Computed values

## SiMe3(OEt) adsorbed on bare RuO2(110), coverage 0.85 × 10¹⁴ cm⁻², molecular state
r²SCAN+rVV10 results
remark: the slab's magnetism is unchecked; the slab's magnetism is probably much exaggerated
sum of the net atomic Bader charges over the adsorbate: 0.23 e
change in work function on adsorption (ΔΦ): -1.27 eV
unsigned net spin moment of the adsorbate by Hirshfeld population analysis: 0.01 μ_B

## Ca3Ir4Ge4 (space group I-43m), r2SCAN structure
r²SCAN+SOC + Boltzmann transport with a constant mean free path results
remark: the same calculation in r2SCAN missed its lab check
ordinary Hall effect (OHE) coefficient at 295 K (weak field, negative for electrons): -0.225 ×10⁻¹⁰ m³/C

## α-quartz silicon dioxide, Mg(Si)–N(O) center, charge +2, spin 1/2, about C1 symmetry, nucleus: O with 2 Si at 1.60 to 1.63 Å, 3.7 Å from the atom with the most spin
HSE06 results
smallest-magnitude principal value of the ¹⁷O hyperfine tensor: -1.65 MHz
¹⁷O principal hyperfine coupling constant (middle by magnitude): -1.71 MHz
¹⁷O A-tensor eigenvalue of largest magnitude: -3.03 MHz
core contribution to the ¹⁷O Fermi contact term: 0.10 MHz

## Co/Si-terminated CoSi2(110) slab with Al substituted for one of its top-layer Si atoms
rev-vdW-DF2 results
height of the aluminum atom over the uppermost atoms of the pristine surface: 0.05 Å
displacement Δr of Al from its nominal lattice site: 0.09 Å
distance between Al and the closest Co atom: 2.39 Å
distance between Al and the closest Si atom: 2.65 Å
net Bader charge of Al: 1.50 e
greatest distance moved by a host atom: 0.11 Å

## P42/nmc tetragonal HfO2, Y on 6.25% of cation sites, compensating O vacancies on 1.56% of O sites, lattice-matched to the polar phase's (111) plane under +3% biaxial strain, own minimum-energy orientation, cation disorder from a single Hf30Y2O63 SQS
r²SCAN+rVV10 results
remark: the tetragonal cell is distorted, and is tetragonal only on average
effective coordination of Y atoms: 7.3
mean bond length around Y: 2.324 Å
effective coordination of Hf atoms: 6.5
mean bond length around Hf: 2.132 Å
effective coordination of O atoms: 3.3
mean bond length around O: 2.142 Å

## the gas-phase dissociation SiH3(NMe2) → SiH3 + NMe2
ωB97M-V//ωB97X-D3(BJ) results
remark: not checked against measurements
energy required to break the bond at T = 0 K: 3.83 eV

## gas-phase reaction Ti(NMe2)3(NiPr2) → Ti(NHiPr)(NMe2)3 + propene
PBE0-D3(BJ) results
remark: not checked against measurements
reaction enthalpy ΔHr at T = 298 K: 78.5 kJ/mol
reaction entropy ΔSr (298 K, 1 bar): 206 J/(mol K)

## amorphous In2O3, O atom (neighbours In at 2.17 Å (which has 5 O), In at 2.22 Å (5 O), In at 2.28 Å (4 O), In at 2.32 Å (6 O); 3.64 Å from the defect) at an O vacancy (charge 0; the missing O was bonded to 3 In; nearest metals In at 1.5 Å, In at 1.8 Å, In at 3.0 Å, In at 3.6 Å and In at 3.7 Å)
r2SCAN results
remark: not checked against measurements; a learned potential made the glass; with the core hole its sign may differ
initial-state O 1s binding energy relative to the average for oxygen in the defect-free film: 0.58 eV
initial-state O 1s core-level shift (CLS) from the same atom's binding energy in the pristine structure: -0.23 eV

## glassy phosphosilicate network of composition Si32P4O74 with 0.125 P atoms per Si, reaction P=O + NH3 → P(NH2)-OH of one molecule with one P=O bond, at one 1.45 Å bond picked as typical, with the attacked P bonded to 4 O, and the double bond's O to 1 P
r²SCAN+rVV10 results
remark: barely checked against measurements; the glass is a bond-switching model; probably about 0.2 eV too low, to judge by coupled cluster on molecules
reaction barrier measured from the free molecule and the empty glass: 1.38 eV
ETS − E(lowest state of the molecule beside the bond): 1.83 eV

## gaseous Hf(NH2)2, name: diamidohafnium
ωB97M-V//ωB97X-D3(BJ) results
remark: the spin-orbit correction may lower a closed shell slightly too much
change in cation energy upon geometry optimization from the neutral structure: -0.26 eV

## loss of OH from ZrO(OH)2 to give ZrO(OH) in the gas phase
r²SCAN-D4//ωB97X-D3(BJ) results
remark: not checked against measurements
energy required to break the bond at T = 0 K: 5.09 eV

## bare Pt(111) slab, one impact of a neutral 6.8 eV Xe atom, 30° off-normal incidence, aimed along a line 1.75 Å from one top-layer Pt atom and 1.50 Å from another, substrate temperature 0 K
r²SCAN molecular dynamics results
remark: not checked against measurements; one trajectory, not a mean
residual broken-bond count in the slab: 0.00

## step in which adsorbed Al(CH3)2 and adsorbed CuCl react to give adsorbed Al(CH3)2Cl and adsorbed Cu on Al-terminated θ-CuAl2(001)
harmonic transition-state theory on optB88-vdW//rev-vdW-DF2 results
remark: the same calculation in rev-vdW-DF2 missed its lab check on barriers; the saddle is only one stage's, and another may be higher; a lower minimum lies just before the saddle; DFT didn't follow the whole path
log10 of the forward rate constant in site⁻¹ s⁻¹ at 200 °C and unit coverages: 13.0
log10 of the forward rate constant in site⁻¹ s⁻¹ at 300 °C and unit coverages: 13.1
log10 of the forward rate constant in site⁻¹ s⁻¹ at 400 °C and unit coverages: 13.1

## bare W(110) versus amorphous Si3N4 with 4.3 NH2 and 4.3 NH per nm², initial uptake of Mo(CO)6 after the inhibitor butyltrihydroxysilane (100 Pa; a full layer wherever it stays), precursor at 10 Pa
transition-state theory on optB88-vdW//r²SCAN+rVV10 (no better than guessing on published processes) results
remark: r2SCAN+rVV10 missed its lab check on sticking probabilities; first steps on ideal surfaces, not a film's selectivity; one patch of a glass that a learned potential made; the slab has a lower form; this approach missed its lab check on selectivity; uptake on Si3N4 is rough; uptake on W(110) may be too low
decadic logarithm of the uptake rate ratio r(W(110))/r(Si3N4) at 150 °C: -36.1
decadic logarithm of the uptake rate ratio r(W(110))/r(Si3N4) at 250 °C: -29.6
decadic logarithm of the uptake rate ratio r(W(110))/r(Si3N4) at 350 °C: -25.2

## isolated neutral P–Ga atom pair, lowest-energy electronic state found
scalar-relativistic r²SCAN results
splitting between the two lowest-energy electron configurations found (R = 0.4 Å): 0.23 eV
splitting between the two lowest-energy electron configurations found (R = 0.45 Å): 0.12 eV
splitting between the two lowest-energy electron configurations found (R = 1.6 Å): 0.85 eV
splitting between the two lowest-energy electron configurations found (R = 1.8 Å): 0.02 eV
splitting between the two lowest-energy electron configurations found (R = 2 Å): 0.64 eV

## Y-doped monoclinic HfO2 (P21/c) with Y on 6.25% of cation sites and charge-compensating vacancies on 1.56% of O sites, 0 GPa, Hf30Y2O63 quasirandom supercell, single configuration
r²SCAN+rVV10 results
remark: not checked against measurements
bulk modulus (Voigt–Reuss–Hill average): 188 GPa
Hill-averaged shear modulus: 99 GPa